Simulation summary

Within PBE0-D3(BJ), gaseous Ir(allyl)(cod) (cod: 1,5-cyclooctadiene) is found to have a smallest Ir-C interatomic distance, central atom to ligand of 2.123 Å, a longest center-to-ligand Ir-C distance of 2.159 Å, a q_IAO of the central Ir of 0.63 e and a Bader partial charge on the Ir centre of 0.48 e. Within ωB97X-D3(BJ), gaseous Ir(CO)3(NO)⁺ (doublet, cation of: tricarbonyl(nitrosyl)iridium) is found to have a minimum Ir–C distance between central atom and ligand of 1.925 Å, a longest Ir–C distance from the central atom to a ligand of 1.982 Å, a r(Ir-N) of 2.045 Å, a smallest C–Ir–C bond angle of 90 deg, a largest C–Ir–C bond angle of 180 deg and a smallest C–Ir–N bond angle of 89 deg. Within ωB97X-D3(BJ), gaseous Ir(EtCp)(C2H4)⁺ (doublet, cation of: (ethylcyclopentadienyl)(ethylene)iridium) is found to have a minimum Ir–C distance between central atom and ligand of 2.100 Å, a longest Ir–C distance from the central atom to a ligand of 2.247 Å and a C2H4-Ir-EtCp angle of 144 degrees. Within ωB97X-D3(BJ), gaseous Ir(MeCp)(C4H6)⁻ (doublet, rearranged, anion of: (butadiene)(methylcyclopentadienyl)iridium) (remark: the ion is at best metastable) is found to have a shortest Ir–C interatomic distance of 2.064 Å. Within ωB97X-D3(BJ), gaseous IrCp(C4H6)⁻ (doublet, rearranged, anion of: (butadiene)(cyclopentadienyl)iridium) (remark: the ion is at best metastable) is found to have a shortest Ir–C interatomic distance of 2.062 Å. gaseous IrCp(CO)(PF3)⁻ (doublet, anion of: carbonyl(cyclopentadienyl)(trifluorophosphine)iridium) was studied in ωB97X-D3(BJ), where its minimum Ir–C distance between central atom and ligand equals 1.848 Å, its longest Ir–C distance from the central atom to a ligand equals 2.755 Å, its r(Ir-P) equals 2.092 Å, its angle subtended at Ir by C and the cyclopentadienyl ring centre equals 128 deg, its bond angle ∠(C–Ir–P) equals 98 deg and its ∠(Cp_cent–Ir–P) equals 134 deg. Within ωB97X-D3(BJ), gaseous IrCp(CO)2⁺ (doublet, cation of: dicarbonyl(cyclopentadienyl)iridium) is found to have a minimum Ir–C distance between central atom and ligand of 1.932 Å, a longest Ir–C distance from the central atom to a ligand of 2.251 Å, a C–Ir–C angle of 94 deg, a minimum C–Ir–Cp angle of 130 deg and a greatest angle between the Ir–C and Ir–Cp vectors of 131 deg. Within PBE0-D3(BJ), gaseous IrCp(C2H4)(CO) is found to have a smallest Ir-C interatomic distance, central atom to ligand of 1.817 Å, a longest center-to-ligand Ir-C distance of 2.279 Å, a q_IAO of the central Ir of 0.76 e and a Bader partial charge on the Ir centre of 0.57 e. Within ωB97X-D3(BJ), gaseous Ir(CO)(CNMe) (name: carbonyl(methyl isocyanide)iridium) is found to have a minimum Ir–C distance between central atom and ligand of 1.884 Å, a longest Ir–C distance from the central atom to a ligand of 1.988 Å and a C–Ir–C angle of 180 deg. gaseous IrCp(CO)(PH3) was studied in PBE0-D3(BJ), where its smallest Ir-C interatomic distance, central atom to ligand equals 1.823 Å, its longest center-to-ligand Ir-C distance equals 2.290 Å, its distance from the central Ir to the ligand P atom equals 2.200 Å, its q_IAO of the central Ir equals 0.41 e and its Bader partial charge on the Ir centre equals 0.24 e.